NiSi(010) (clean surface, Pnma indexing, b = shortest axis), surface Si atom (bonded to 4 Ni and Si, and to Cl of the adsorbate; 0.1 Å above the adsorbate-free surface's top heavy atom; one of 3 alike) beside reacted InCl3 (split into In (on Ni) and 3 × Cl (on Si)), θ = 0.89 nm⁻²
functional: RPBE ΔSCF on r2SCAN+rVV10 geometries
remark: its lab check passed, but had no case like this; the thin slab distorts; the surface is metastable, as it has a lower form; other products may be lower
binding energy of the Si 2p3/2 photoemission line (zero at the Fermi level, calibrated using one measured line): 99.99 eV
ΔEB(Si 2p3/2) relative to the substrate line: 0.31 eV

InGaZnO4 (amorphous, low density, 5.53 g/cm³), Zn atom (bonded to 4 O at 1.88 to 2.27 Å), sample 5, generated by quenching, no defect introduced
functional: r2SCAN
remark: such values missed their lab check; a learned potential made the glass
electric quadrupole interaction constant C_Q(⁶⁷Zn): 36.0 MHz
ηQ: 0.16